Compound; Case; Method; Remark; E_ads of the reactant prior to reaction (more negative = stronger binding) [eV]
amorphous SiO₂ (4.1 OH/nm²); "etch step (*O)Si(OH)3 + H2O(g) → *OH + Si(OH)4(g) (H2O breaking the last Si-O back bond, with a neighbouring group of the surface as the proton's relay; once the site has reacted with 1 H2O), 1.45 nm² cell, Si site starting with 1.61, 1.62, 1.63 and 1.64 Å bonds to O"; r²SCAN+rVV10; "not checked against measurements; one patch of a glass that a learned potential made; one site of one small amorphous model; the surface is metastable, as it has a lower form"; -0.79